Computed values

We ran optB88-vdW on Mg2Ge3S3Se2 (space group R-3m) and found that its volume is 20.7 Å³/atom.

When RhPt (space group R-3m) is calculated with PET-OMat-S (machine-learned potential), the volume is 14.8 Å³/atom.

We ran vdW-DF2 on thallium aluminum molybdate (space group P-3m1) and found that its volume is 17.5 Å³/atom.

When Hf6PtAl2 (space group P-62m) is calculated with PET-MAD-S 1.6 (machine-learned potential), the volume is 20.1 Å³/atom.